Computed values

formula & system & theory & remark & γDW (shear, Frenkel-Kontorova) [eV/nm] & FK-model line energy of a tensile stacking boundary [eV/nm] & FK-model width of a tensile domain boundary [nm] \\
\hline
a bilayer of GaSe-type Ga2SSe (Se-Ga-Ga-S from the bottom) on GaSe-type Ga2SSe (S-Ga-Ga-Se from the bottom) sliding from AbbA BccB to AbbA CaaC stacking & sites lettered from the bottom, anions in capitals & optB86b-vdW & not checked against measurements; sensitive to the choice of valence shells & 0.652 & 1.051 & 7.11 \\
AP-stacked bilayer CdBr2 along the sliding path from AbC AcB to AbC BaC & registry given bottom first, anions in caps & r²SCAN+rVV10 & not checked against measurements & 0.398 & 0.688 & 5.10 \\
AP-stacked bilayer CdI2 along the sliding path from AbC AcB to AbC BaC & registry given bottom first, anions in caps & r²SCAN+rVV10 & not checked against measurements & 0.415 & 0.721 & 5.26 \\
parallel-oriented bilayer of GaSe-type InS sliding with AbbA BccB as the initial and AbbA CaaC as the final stacking & registry given bottom first, anions in caps & r²SCAN+rVV10 & not checked against measurements & 0.693 & 1.180 & 5.88 \\
bilayer of SnSSe (S-Sn-Se from the bottom) on SnSSe (Se-Sn-S from the bottom) sliding from AcB CaB to AcB AbC stacking & registry given bottom first, anions in caps & optB86b-vdW & not checked against measurements; sensitive to the choice of valence shells & 0.784 & 1.274 & 5.20 \\
sliding parallel MoSi2N4 bilayer, from AbBcBbA BcCaCcB to AbBcBbA CaAbAaC stacking & vertical pressure Pz = 8 GPa, site labels in bottom-up order, uppercase anions & rev-vdW-DF2 & not checked against measurements & 2.729 & 4.571 & 6.73 \\
MoSSe bilayer on the AbA BcB-to-AbA CaC sliding path, upper layer Se-Mo-S and lower layer S-Mo-Se (bottom to top) & in-plane lattice strained -2% along both axes, site letters run upward, cations lowercase and anions uppercase & rev-vdW-DF2 & not checked against measurements; sensitive to the choice of valence shells & 0.920 & 1.468 & 6.96 \\